Q: What does r2SCAN+U give for O9 Pb2 V3 (Cc, #9)?
A: The highest magnetic moment on any atom is 0.71 μB, the magnetization is 0.00 T and the min(E_non-FM) − EFM is -1 meV per magnetic atom.

Q: What does optB86b-vdW give for Y3Mg2Ru (Cmmm)?
A: The magnetic moment is 0.00 μB/atom.

Task: estimate the HSE06 result for Cu2 Ge1 S2 Te2 Zn1 (P21212, #18).
Answer: computed bandgap energy 0.86 eV

Task: estimate the DD-r2SCANH with spin-orbit coupling result for Li2 N2 Zr1 (P-3m1, #164).
Answer: excess of the smallest direct bandgap over the fundamental bandgap at the DD-r2SCANH level 0.75 eV

Task: estimate the r²SCAN result for silver subfluoride (Ag2F) (P-3m1).
Answer: ρ(300 K) for 8 nm × 8 nm wire (r2SCAN, SOC-corrected where applicable) 26.4 micro-ohm cm, electron momentum relaxation time at 300 K (Drude model) 14.1 fs, electrical resistivity due to phonon scattering at 77 K in the Ziman approximation, using r2SCAN with any correction for spin-orbit interaction 2.75 micro-ohm cm, r2SCAN plasma frequency 4.78 eV, r2SCAN phonon-limited temperature coefficient of resistivity α at 300 K with any correction for spin-orbit coupling 0.356 % per K and ρ_max/ρ_min over directions (r2SCAN, SOC-corrected where applicable) 7.16

Task: estimate the r2SCAN, for the best-conducting or the mean polarisation result for C2 Cr1 Sc1 (P63/mmc, #194) (remark: above a zero of ε1 at 1.44 eV that is too damped to count).
Answer: lowest plasmon energy for the most conductive or the average polarisation 11.47 eV

Q: What does r2SCAN, of the electrons alone, at long wavelengths give for Cu1 In1 S4 Zn2 (Pmn21, #31)?
A: The birefringence Δn is 0.043 and the optical refractive index is 2.542.

Q: What does r2SCAN with the gap of HSE06, with independent particles give for mullite-type SmMn2O5?
A: The extinction coefficient κ of the film at a wavelength of 365 nm is 0.18 and the film refractive index at 365 nm is 2.66.

Q: What does r2SCAN+rVV10 give for Rb4BeP2 (R-3m)?
A: The computed minimum direct band gap is 1.44 eV.

Task: estimate the r²SCAN result for Cu1 In1 Mg1 Te3 (C2221, #20).
Answer: incompressibility 45 GPa

Task: estimate the HSE06 result for Cd2BeTe3 (Cmc21).
Answer: computed bandgap energy 2.25 eV

Task: estimate the PBEsol, for the best-conducting or the mean polarisation result for Si2TeSe (Pm) (wavelength: 633, thickness: 10) (remark: above a zero of ε1 at 0.20 eV that is too damped to count).
Answer: lowest plasmon energy for the most conductive or the average polarisation 17.12 eV